First-principles data

Formula  Space group  System  Functional  Q_Bader(Gd), q = +1 [e]
MgZn₃Se₄  P4̄3m  substitutional Gd on the Mg site (GdMg), atomically ordered alloy  DFT (r2SCAN)  1.85